Relaxed structures from a DFT study of interstitial Zn at the Al core of the 30° Shockley partial in AlAs (F-43m)

They can include metastable forms and reference structures, such as a clean host or a free molecule. Learned potentials proposed many of the starting structures, and made any amorphous part.

The defect in the perfect supercell (Al288As288Zn), relaxed in r2SCAN:
577
Lattice="20.8685 -19.675 0 20.8685 19.675 0 0 0 16.0646" pbc="T T T"
Al 20.871 -19.669 0
As 20.87 -17.209 -0.001
Al 23.188 -16.392 0
As 16.234 -13.922 0
As 23.187 -13.932 0
Al 18.553 -13.107 -0.001
Al 25.505 -13.115 0
As 25.5 -10.655 0.001
As 11.595 -10.647 -0.001
As 18.552 -10.649 -0.001
Al 13.914 -9.83 -0.001
Al 20.871 -9.832 -0.001
Al 27.816 -9.836 0.004
As 13.914 -7.372 -0.001
As 20.873 -7.373 -0.001
As 27.831 -7.375 -0.002
Al 9.275 -6.553 -0.001
Al 16.234 -6.555 -0.001
Al 23.192 -6.554 -0.002
Al 30.148 -6.551 0.017
As 9.275 -4.095 -0.001
As 16.234 -4.097 -0.001
As 23.192 -4.095 -0.001
As 30.152 -4.088 0.001
Al 4.636 -3.276 -0.001
Al 11.595 -3.278 -0.001
Al 18.553 -3.278 -0.001
Al 25.51 -3.274 -0.001
Al 32.444 -3.197 0.033
As 4.635 -0.818 -0.001
As 11.595 -0.82 0
As 18.554 -0.82 -0.001
As 25.509 -0.814 -0.001
As 32.451 -0.751 0.02
As 39.421 -0.81 -0.001
Al 6.954 -0.002 -0.001
Al 13.914 -0.003 -0.001
Al 20.871 0.002 -0.001
Al 27.827 0.008 -0.001
Al 34.784 0.029 0.003
As 6.951 2.455 -0.001
As 20.871 2.462 -0.001
As 27.826 2.468 -0.001
As 34.783 2.484 0.002
Al 16.235 3.267 0.004
Al 23.189 3.283 -0.001
Al 30.141 3.297 0.001
Al 37.104 3.296 0.001
As 16.238 5.723 0.009
As 23.189 5.743 -0.001
As 30.143 5.754 0
Al 11.585 6.52 0.014
Al 18.552 6.556 0.001
Al 25.507 6.564 -0.001
Al 32.462 6.57 0
As 11.571 8.972 0.038
As 18.563 9.016 0.009
As 25.508 9.023 -0.001
Al 13.925 9.779 0.018
Al 20.877 9.841 0.003
Al 27.825 9.846 -0.001
As 13.918 12.316 0.007
As 20.87 12.3 0
As 27.824 12.304 -0.001
Al 23.188 13.121 -0.001
As 23.186 15.58 -0.001
Al 19.71 -16.39 2.007
As 19.709 -13.931 2.007
As 26.664 -13.936 2.008
Al 15.073 -13.106 2.008
Al 22.028 -13.113 2.008
As 22.026 -10.654 2.008
As 28.969 -10.659 2.011
As 15.073 -10.648 2.007
Al 10.435 -9.829 2.007
Al 17.392 -9.831 2.007
Al 24.344 -9.834 2.009
As 10.435 -7.371 2.007
As 17.394 -7.373 2.007
As 24.35 -7.374 2.007
As 31.301 -7.392 2.014
Al 12.755 -6.554 2.007
Al 19.713 -6.555 2.007
Al 26.669 -6.554 2.007
Al 33.607 -6.55 2.014
As 5.796 -4.094 2.007
As 12.755 -4.096 2.007
As 19.713 -4.097 2.006
As 26.669 -4.094 2.007
As 33.616 -4.088 2.003
Al 8.115 -3.276 2.007
Al 15.074 -3.279 2.007
Al 22.032 -3.276 2.006
Al 28.987 -3.27 2.008
Al 35.938 -3.273 2.004
As 1.16 -0.816 2.008
As 8.116 -0.818 2.007
As 15.075 -0.821 2.007
As 22.031 -0.817 2.006
As 28.984 -0.809 2.01
As 35.939 -0.812 2.006
Al 3.478 0.003 2.008
Al 10.435 -0.001 2.008
Al 17.395 -0.005 2.009
Al 24.349 0.005 2.007
Al 31.293 0.04 2.025
Al 38.259 0.007 2.006
As 3.478 2.462 2.008
As 10.436 2.457 2.007
As 17.396 2.452 2.01
As 24.349 2.464 2.007
As 31.297 2.493 2.016
As 38.259 2.467 2.007
Al 5.796 3.28 2.008
Al 12.759 3.267 2.01
Al 19.712 3.279 2.008
Al 26.666 3.286 2.007
Al 33.621 3.297 2.011
As 12.762 5.723 2.016
As 19.713 5.738 2.009
As 26.666 5.745 2.007
As 33.622 5.754 2.009
Al 15.081 6.54 2.017
Al 8.114 6.556 2.007
Al 22.03 6.561 2.008
Al 28.983 6.57 2.008
As 15.091 8.998 2.034
As 22.034 9.021 2.01
As 28.984 9.028 2.007
Al 10.42 9.816 2.029
Al 17.4 9.838 2.012
Al 24.351 9.843 2.008
As 17.388 12.299 2.005
As 24.347 12.302 2.008
Al 19.708 13.12 2.007
Al 26.665 13.123 2.007
As 19.707 15.581 2.006
Al 22.027 16.4 2.007
Al 20.868 -19.671 4.015
As 20.868 -17.211 4.015
Al 23.187 -16.393 4.016
As 16.231 -13.93 4.015
As 23.187 -13.933 4.016
Al 18.55 -13.112 4.015
Al 25.505 -13.115 4.016
As 18.549 -10.653 4.015
As 25.501 -10.655 4.017
As 11.594 -10.647 4.016
Al 13.913 -9.83 4.016
Al 20.867 -9.834 4.015
Al 27.817 -9.835 4.019
As 13.914 -7.372 4.015
As 20.872 -7.375 4.015
As 27.825 -7.375 4.016
Al 9.275 -6.552 4.015
Al 16.234 -6.556 4.015
Al 23.19 -6.555 4.015
Al 30.142 -6.555 4.017
As 9.275 -4.094 4.015
As 16.235 -4.098 4.015
As 23.19 -4.096 4.015
As 30.144 -4.095 4.015
As 37.097 -4.094 4.013
Al 4.636 -3.274 4.015
Al 11.595 -3.277 4.015
Al 18.554 -3.28 4.015
Al 25.508 -3.274 4.015
Al 32.461 -3.269 4.016
As 4.638 -0.816 4.016
As 11.595 -0.819 4.016
As 18.555 -0.823 4.015
As 25.507 -0.815 4.016
As 32.46 -0.808 4.016
As 39.417 -0.815 4.015
Al 6.957 0.003 4.015
Al 13.916 -0.005 4.017
Al 20.872 0.001 4.015
Al 27.823 0.008 4.017
Al 34.78 0.008 4.015
As 6.957 2.462 4.015
As 13.918 2.452 4.018
As 20.872 2.46 4.015
As 27.824 2.468 4.016
As 34.78 2.468 4.015
Al 9.277 3.28 4.015
Al 16.237 3.271 4.018
Al 23.189 3.283 4.015
Al 30.138 3.3 4.022
Al 37.099 3.286 4.015
As 9.277 5.739 4.015
As 16.24 5.728 4.023
As 23.19 5.742 4.015
As 30.141 5.757 4.018
Al 11.597 6.554 4.016
Al 18.555 6.559 4.017
Al 25.507 6.565 4.015
Al 32.462 6.57 4.017
As 11.599 9.014 4.025
As 18.558 9.019 4.019
As 25.509 9.024 4.016
Al 13.915 9.838 4.021
Al 20.874 9.841 4.017
Al 27.826 9.847 4.015
As 13.911 12.299 4.013
As 20.868 12.301 4.015
As 27.825 12.306 4.015
Al 16.229 13.122 4.013
Al 23.187 13.122 4.015
As 23.186 15.581 4.015
Al 18.548 16.401 4.014
Al 19.709 -16.392 6.023
As 19.709 -13.932 6.023
As 26.666 -13.934 6.023
Al 15.072 -13.11 6.023
Al 22.027 -13.113 6.023
As 15.072 -10.651 6.023
As 22.024 -10.654 6.023
As 28.984 -10.655 6.023
Al 10.435 -9.828 6.023
Al 17.391 -9.833 6.023
Al 24.342 -9.834 6.023
As 10.435 -7.37 6.023
As 17.393 -7.375 6.023
As 24.348 -7.375 6.023
As 31.303 -7.375 6.023
Al 12.755 -6.553 6.023
Al 19.712 -6.557 6.023
Al 26.665 -6.553 6.023
Al 33.621 -6.555 6.023
As 5.796 -4.093 6.023
As 12.755 -4.096 6.023
As 19.713 -4.099 6.023
As 26.667 -4.094 6.023
As 33.62 -4.093 6.023
Al 8.116 -3.275 6.023
Al 15.075 -3.281 6.023
Al 22.031 -3.277 6.023
Al 28.985 -3.274 6.023
Al 35.939 -3.273 6.023
As 1.159 -0.815 6.023
As 8.117 -0.816 6.023
As 15.077 -0.824 6.023
As 22.03 -0.818 6.023
As 28.984 -0.814 6.023
As 35.939 -0.814 6.023
Al 3.478 0.004 6.023
Al 10.436 0.002 6.023
Al 17.396 -0.005 6.023
Al 24.347 0.004 6.023
Al 31.302 0.011 6.023
Al 38.258 0.005 6.023
As 3.478 2.463 6.023
As 10.436 2.461 6.023
As 17.398 2.452 6.023
As 24.348 2.464 6.023
As 31.301 2.471 6.023
As 38.258 2.465 6.023
Al 5.798 3.282 6.023
Al 12.757 3.276 6.023
Al 19.714 3.279 6.023
Al 26.664 3.287 6.023
Al 33.62 3.288 6.023
As 12.757 5.735 6.023
As 19.715 5.739 6.023
As 26.666 5.746 6.023
As 33.621 5.747 6.023
Al 8.117 6.56 6.023
Al 15.075 6.556 6.023
Al 22.032 6.562 6.023
Al 28.981 6.575 6.023
As 15.076 9.017 6.023
As 22.034 9.021 6.023
As 28.984 9.032 6.023
Al 10.435 9.839 6.023
Al 17.394 9.84 6.023
Al 24.35 9.843 6.023
As 17.387 12.301 6.023
As 24.347 12.302 6.023
Al 19.707 13.121 6.023
Al 26.665 13.123 6.023
As 19.707 15.581 6.023
Al 22.026 16.4 6.023
Al 20.868 -19.671 8.031
As 20.868 -17.211 8.031
Al 23.187 -16.393 8.031
As 16.231 -13.93 8.031
As 23.187 -13.933 8.031
Al 18.55 -13.112 8.031
Al 25.505 -13.115 8.031
As 18.549 -10.653 8.031
As 25.501 -10.655 8.029
As 11.594 -10.647 8.031
Al 13.913 -9.83 8.031
Al 20.867 -9.834 8.031
Al 27.817 -9.835 8.027
As 13.914 -7.372 8.031
As 20.871 -7.375 8.032
As 27.825 -7.375 8.03
Al 9.275 -6.552 8.031
Al 16.234 -6.556 8.031
Al 23.19 -6.555 8.032
Al 30.142 -6.555 8.029
As 9.275 -4.094 8.031
As 16.235 -4.098 8.032
As 23.19 -4.095 8.032
As 30.144 -4.095 8.031
As 37.097 -4.094 8.033
Al 4.636 -3.274 8.031
Al 11.595 -3.277 8.031
Al 18.554 -3.28 8.031
Al 25.508 -3.274 8.032
Al 32.461 -3.269 8.031
As 4.638 -0.816 8.031
As 11.595 -0.819 8.031
As 18.555 -0.823 8.031
As 25.507 -0.815 8.031
As 32.46 -0.808 8.03
As 39.417 -0.815 8.032
Al 6.957 0.003 8.031
Al 13.916 -0.005 8.03
Al 20.872 0.001 8.031
Al 27.823 0.008 8.03
Al 34.78 0.008 8.031
As 6.957 2.462 8.031
As 13.918 2.452 8.028
As 20.872 2.46 8.031
As 27.824 2.468 8.03
As 34.78 2.468 8.031
Al 9.277 3.28 8.032
Al 16.237 3.271 8.028
Al 23.189 3.283 8.031
Al 30.138 3.3 8.024
Al 37.099 3.286 8.031
As 9.277 5.739 8.031
As 16.24 5.729 8.024
As 23.19 5.742 8.031
As 30.141 5.757 8.028
Al 11.597 6.554 8.03
Al 18.555 6.559 8.03
Al 25.507 6.565 8.031
Al 32.462 6.57 8.03
As 11.599 9.014 8.022
As 18.558 9.019 8.028
As 25.509 9.024 8.031
Al 13.915 9.838 8.025
Al 20.874 9.841 8.03
Al 27.826 9.847 8.032
As 13.911 12.299 8.034
As 20.868 12.301 8.031
As 27.825 12.306 8.031
Al 16.229 13.122 8.034
Al 23.187 13.122 8.031
As 23.186 15.581 8.031
Al 18.548 16.401 8.032
Al 19.71 -16.39 10.039
As 19.709 -13.931 10.039
As 26.664 -13.936 10.039
Al 15.073 -13.106 10.038
Al 22.028 -13.113 10.039
As 22.026 -10.653 10.038
As 28.969 -10.659 10.035
As 15.073 -10.648 10.039
Al 10.435 -9.829 10.039
Al 17.392 -9.831 10.039
Al 24.344 -9.834 10.037
As 10.435 -7.371 10.039
As 17.394 -7.373 10.04
As 24.35 -7.374 10.04
As 31.301 -7.392 10.033
Al 12.755 -6.554 10.039
Al 19.713 -6.555 10.04
Al 26.669 -6.554 10.04
Al 33.607 -6.55 10.033
As 5.796 -4.094 10.039
As 12.755 -4.096 10.039
As 19.714 -4.097 10.04
As 26.669 -4.094 10.039
As 33.616 -4.088 10.044
Al 8.115 -3.276 10.039
Al 15.074 -3.279 10.039
Al 22.032 -3.276 10.04
Al 28.987 -3.27 10.038
Al 35.938 -3.273 10.042
As 1.16 -0.816 10.038
As 8.116 -0.818 10.039
As 15.075 -0.821 10.04
As 22.031 -0.817 10.04
As 28.984 -0.809 10.037
As 35.939 -0.812 10.041
Al 3.478 0.003 10.039
Al 10.435 -0.001 10.039
Al 17.395 -0.005 10.038
Al 24.349 0.005 10.04
Al 31.293 0.04 10.021
Al 38.259 0.007 10.04
As 3.478 2.462 10.039
As 10.436 2.457 10.039
As 17.396 2.453 10.036
As 24.349 2.464 10.04
As 31.297 2.493 10.03
As 38.259 2.467 10.039
Al 5.796 3.28 10.039
Al 12.759 3.267 10.036
Al 19.712 3.279 10.038
Al 26.666 3.286 10.039
Al 33.621 3.297 10.036
As 12.762 5.723 10.031
As 19.713 5.738 10.038
As 26.666 5.745 10.04
As 33.622 5.754 10.037
Al 15.081 6.54 10.029
Al 8.114 6.556 10.039
Al 22.03 6.561 10.039
Al 28.983 6.57 10.039
As 15.09 8.998 10.013
As 22.034 9.021 10.036
As 28.984 9.028 10.039
Al 10.42 9.816 10.017
Al 17.4 9.838 10.034
Al 24.351 9.843 10.038
As 17.388 12.299 10.042
As 24.347 12.302 10.039
Al 19.708 13.12 10.04
Al 26.665 13.123 10.039
As 19.707 15.581 10.04
Al 22.027 16.4 10.039
Al 20.871 -19.669 12.046
As 20.87 -17.209 12.047
Al 23.188 -16.392 12.046
As 16.234 -13.922 12.046
As 23.187 -13.932 12.046
Al 18.553 -13.107 12.047
Al 25.505 -13.115 12.046
As 25.5 -10.655 12.045
As 11.595 -10.647 12.047
As 18.552 -10.649 12.047
Al 13.914 -9.83 12.047
Al 20.871 -9.832 12.047
Al 27.816 -9.836 12.043
As 13.914 -7.372 12.047
As 20.873 -7.373 12.048
As 27.831 -7.375 12.048
Al 9.275 -6.553 12.047
Al 16.234 -6.555 12.047
Al 23.192 -6.554 12.048
Al 30.148 -6.551 12.03
As 9.275 -4.095 12.047
As 16.234 -4.097 12.047
As 23.192 -4.095 12.048
As 30.152 -4.088 12.045
Al 4.636 -3.276 12.047
Al 11.595 -3.278 12.047
Al 18.553 -3.278 12.048
Al 25.51 -3.274 12.048
Al 32.444 -3.197 12.013
As 4.635 -0.819 12.047
As 11.595 -0.82 12.047
As 18.554 -0.82 12.047
As 25.509 -0.814 12.048
As 32.451 -0.751 12.026
As 39.421 -0.81 12.048
Al 6.954 -0.002 12.047
Al 13.914 -0.003 12.048
Al 20.871 0.002 12.048
Al 27.827 0.008 12.047
Al 34.784 0.029 12.043
As 6.951 2.455 12.047
As 13.914 2.454 12.048
As 20.871 2.462 12.048
As 27.826 2.468 12.047
As 34.783 2.485 12.044
Al 9.27 3.268 12.049
Al 16.235 3.267 12.042
Al 23.189 3.283 12.048
Al 30.141 3.297 12.046
Al 37.104 3.296 12.046
As 9.264 5.724 12.049
As 16.238 5.723 12.037
As 23.189 5.743 12.048
As 30.143 5.754 12.047
Al 11.585 6.52 12.032
Al 18.552 6.556 12.046
Al 25.507 6.564 12.047
Al 32.462 6.57 12.047
As 11.571 8.972 12.008
As 18.563 9.016 12.037
As 25.507 9.023 12.047
Al 13.925 9.779 12.028
Al 20.877 9.841 12.043
Al 27.825 9.846 12.047
As 13.918 12.316 12.039
As 20.87 12.3 12.047
As 27.824 12.304 12.047
Al 23.188 13.121 12.047
As 23.186 15.58 12.047
Al 18.55 16.404 12.049
As 37.098 -4.088 12.054
Al 16.245 13.124 12.057
Al 19.72 -16.378 14.055
As 19.715 -13.921 14.055
As 26.654 -13.944 14.055
Al 15.074 -13.105 14.055
Al 22.033 -13.108 14.055
As 28.949 -10.677 14.055
As 15.073 -10.648 14.055
As 22.03 -10.649 14.055
Al 10.435 -9.829 14.055
Al 17.393 -9.831 14.055
Al 24.348 -9.832 14.055
As 10.435 -7.371 14.055
As 17.394 -7.373 14.055
As 24.354 -7.372 14.055
As 31.298 -7.36 14.055
Al 12.754 -6.554 14.055
Al 19.713 -6.554 14.055
Al 26.673 -6.552 14.055
Zn 33.625 -6.114 14.055
As 5.796 -4.095 14.055
As 12.755 -4.096 14.055
As 19.714 -4.096 14.055
As 26.672 -4.093 14.055
As 33.622 -3.8 14.055
Al 8.115 -3.277 14.055
Al 15.074 -3.279 14.055
Al 22.032 -3.275 14.055
Al 28.991 -3.273 14.055
Al 35.979 -3.198 14.055
As 1.158 -0.817 14.055
As 8.115 -0.819 14.055
As 15.075 -0.821 14.055
As 22.031 -0.816 14.055
As 28.988 -0.812 14.055
As 35.965 -0.752 14.055
Al 3.476 0.001 14.055
Al 10.435 -0.002 14.055
Al 17.394 -0.001 14.055
Al 24.349 0.005 14.055
Al 31.299 0.029 14.055
Al 38.281 0.039 14.055
As 3.474 2.459 14.055
As 10.436 2.455 14.055
As 17.393 2.457 14.055
As 24.349 2.464 14.055
As 31.301 2.485 14.055
As 38.271 2.491 14.055
Al 5.792 3.273 14.055
Al 12.755 3.277 14.055
Al 19.71 3.28 14.055
Al 26.667 3.286 14.055
Al 33.623 3.296 14.055
As 12.755 5.736 14.055
As 19.71 5.74 14.055
As 26.666 5.746 14.055
As 33.623 5.754 14.055
Al 8.103 6.54 14.055
Al 15.092 6.52 14.055
Al 22.029 6.562 14.055
Al 28.983 6.57 14.055
As 15.121 8.971 14.055
As 22.03 9.021 14.055
As 28.984 9.028 14.055
Al 10.409 9.778 14.055
Al 17.42 9.816 14.055
Al 24.348 9.842 14.055
Al 12.754 11.113 14.055
As 17.397 12.283 14.055
As 24.346 12.301 14.055
Al 19.712 13.119 14.055
Al 26.665 13.122 14.055
As 19.708 15.579 14.055
Al 22.027 16.399 14.055
As 37.098 -4.088 16.057
As 13.914 2.454 16.063
Al 9.27 3.268 16.062
As 9.264 5.724 16.062
Al 16.245 13.124 16.054
Al 18.55 16.404 16.062
